First-principles data

1. amorphous InGaZnO4, Zn atom (neighbours O at 1.85, 1.90 and 2.00 Å; nearest metal Zn at 3.00 Å; 2.04 Å from the defect) at an O vacancy (charge +2; the missing O was bonded to 1 Ga and 2 Zn; nearest metals Zn at 2.0 Å, Zn at 2.0 Å, Ga at 2.6 Å, Ga at 2.9 Å and In at 3.7 Å): r²SCAN (remark: not checked against measurements; a learned potential made the glass; includes a lasting rearrangement of the glass; without the cell's charged background, about 0.2 eV higher per unit of positive charge; with the core hole its sign may differ) initial-state Zn 1s core-level binding energy shift relative to the Zn average in the defect-free film 1.02 eV, Zn 1s binding energy shift without final-state effects, relative to the same atom in the absence of the defect 1.08 eV